DFT results

r2SCAN+rVV10 run on Cu2SnTe2Se (Imm2), (100) surface finished: WF = 5.17 eV
r²SCAN run on Ga2Ir3La(30-31) (P6/mmm, hexagonal) finished: WF = 4.11 eV
r²SCAN run on NiRuTh2(10-1) (P21/m, monoclinic), spin-restricted finished: WF = 3.01 eV
r²SCAN run on PdTa3(210) (Pm-3n, cubic) finished: WF = 4.23 eV
r²SCAN run on Mg3MnNi2(111) (Fd-3m, cubic) finished: WF = 3.35 eV
GGA-PBEsol run on CuLa3Sn2(201) (Pnma, orthorhombic) finished: WF = 3.32 eV
r²SCAN run on Sc5Ge2 (C2/c), (11-1) surface finished: WF = 3.35 eV
r²SCAN run on Heusler Pd2SnZr(110) finished: WF = 4.12 eV
r2SCAN+rVV10 run on O6Sc3Zr(10-3) (P21/m, monoclinic) finished: WF = 3.74 eV
r²SCAN run on Nb14S5(100) (Pnma, orthorhombic) finished: WF = 4.25 eV
r²SCAN run on Fe7Ni2(10-10) (P-3m1, trigonal) finished: WF = 4.28 eV
r²SCAN run on La2SbN (P4/nmm), (001) surface finished: WF = 3.61 eV